formula, symmetry, system, method, remark, result
In₃AlAs₄, P-43m, "aluminum-site potassium (K_Al), an ordered alloy, in the growth that favours it most, with chemical potentials relative to the elements of -1.23 eV for K and -1.1 eV for Al", r²SCAN+rVV10 with HSE06 band edges + a polaron self-interaction correction, not converged with the cell's size; not checked against measurements, "defect formation energy ΔH_D,q (q = -1, E_F = E_V) 3.48 eV; formation energy with the Fermi level at midgap 2.96 eV"
CH₃OH* → CH₃O* + H* on Mo(321) already carrying 7.2 × 10¹⁴ Cl adatoms/cm², -, 1.11 nm² cell, r²SCAN+rVV10//rev-vdW-DF2, the same calculation in rev-vdW-DF2 missed its lab check on clean surfaces' barriers, "reaction barrier measured from the adsorbed reactant 0.34 eV; reverse barrier referenced to the products adsorbed separately 1.67 eV; change in transition-state energy from the clean surface, with both energies relative to the gas 0.02 eV"
isolated Pd adatom on the bare Si–O–Si-reconstructed α-quartz SiO₂(0001) slab, -, -, rev-vdW-DF2, the same calculation in r2SCAN+rVV10 missed its lab check on metal adatoms, adatom binding energy relative to the free atom (negative = bound) -0.418 eV
zinc-blende indium monophosphide, -, "oxygen interstitial defect (Oᵢ), charge 0, C1 but nearly Cs symmetry, local vibrational mode: the 5th highest of 5 found about its light atoms, in a phonon gap", r2SCAN, "its lab check passed, but had no case like this; the defect has a further local mode, which wasn't calculated", harmonic ¹⁶O → ¹⁸O isotope shift for the defect O atom -4.8 cm⁻¹
reaction NH* → H* + N* on Al/Co-terminated CoAl(110) precovered with 6.6 Al(CH3) per nm², -, 0.91 nm² cell, rev-vdW-DF2, "the barrier may be too high, as the path starts above the reactants' lowest state; the layer rearranges into a higher form than its reference, and a lower one may exist", "breaking N-H bond distance at the TS 1.46 Å; magnitude of the imaginary vibrational wavenumber at the saddle point, slab kept rigid 1249 cm⁻¹; net Bader charge on the adsorbate in the activated complex -1.51 e; zero-point energy correction to the forward activation energy -0.19 eV"
N on O's site near the interface of SiO2 on Si(001), -, "0.5 Å into the amorphous SiO2 from interface 2, at a site bonded to 2 Si", HSE06, one site in one model; one charge is only metastable; includes a wider rearrangement of the stack; this method missed its lab check; includes rebonding, mass-weighted structural difference between the equilibrium geometries in charge states +1 and 0 15.6 amu^½ Å
amorphous 3:1:2 indium-gallium-zinc oxide, -, "In atom (bonded to 6 O; to 5 O without the defect; 3.98 Å from the defect) at an O vacancy holding two H (charge +2; as one H on metal and a hydroxyl; the missing O was bonded to 4 In; nearest metals In at 2.1 Å, In at 2.3 Å, In at 2.3 Å, In at 2.6 Å and Ga at 3.5 Å)", r2SCAN, "such values missed their lab check, which had only other elements; a learned potential made the glass", quadrupole coupling constant C_Q of ¹¹⁵In 127 MHz; η (EFG) 0.38
amorphous HfO2 with 6.7 OH per nm², -, "surface Hf atom (bonded to 6 O, and to C of the adsorbate; 3.8 Å below the adsorbate-free surface's top heavy atom) beside intact adsorbed CF2, coverage 0.84 per nm²", r²SCAN on r²SCAN+rVV10 geometries, "one small patch, and a learned potential made the glass; partly dissociated, with a bond stretched by over 18%; at best metastable, as a reacted form is lower; a bond of the surface opens", atoms-in-molecules (AIM) charge on Hf in the ground state 2.57 e; Bader charge of Hf with the core hole (hole charge included) 2.68 e
rutile germanium(IV) oxide, P4₂/mnm, "silicon–vacancy complex (Si_Ge–v_Ge), charge -2, spin 1, about C1 symmetry, nucleus: O with 3 Ge at 1.88 to 1.93 Å, 2.48 Å from the atom with the most spin", PBEsol on HSE06 geometries, -, isotropic ¹⁷O hyperfine constant A_iso -4.23 MHz; anisotropic ¹⁷O hyperfine coupling constant b (A∥ = a + 2b) -7.38 MHz; ¹⁷O nuclear quadrupole coupling e²Qq/h 6.47 MHz; local spin population from Voronoi analysis 0.087 electrons
tantalum diboride (TaB₂), P6/mmm, "vacancy-mediated migration of silicon, on Ta's site, paired with a vacancy of Ta", PBEsol on r²SCAN geometries, not checked against measurements; an upper bound; activation energies built on it missed their lab check, "migration energy in the (001) plane 4.72 eV; upper limit on the migration energy for diffusion in all three dimensions 7.28 eV; peak energy of the highest impurity–vacancy exchange step, measured from the most strongly bound impurity–vacancy pair 0.92 eV"
interstitial H near the amorphous SiO₂/β-Ga₂O₃(010) interface, -, "1.6 Å into the amorphous SiO2 from interface 2, bonded to 1 O at charge +1, bonded to 1 Ga at charge -1", r2SCAN, one site in one model; shallow levels aren't counted; its depth differs with its charge, equilibrium charge state for E_F at E_V of β-Ga₂O₃ 1 e; equilibrium charge state for E_F at E_C of β-Ga₂O₃ -1 e
CpRu(CO)2Et* → CpRu(CO)2(C2H4)* + H* on Ru(0001) with 5.0 C₂H₅ per nm² preadsorbed, -, 1.59 nm² cell, harmonic transition-state theory on r²SCAN+rVV10//rev-vdW-DF2, "the same calculation in rev-vdW-DF2 missed its lab check on clean surfaces' barriers; the layer rearranges into a higher form than its reference, and a lower one may exist; the search may have missed a lower arrangement of the layer; any barrier to entering the layer is left out; may be too fast, as any rise to the separated fragments isn't counted", decadic logarithm of the reactive sticking coefficient at 300 °C in the absence of blocking by the layer -2.5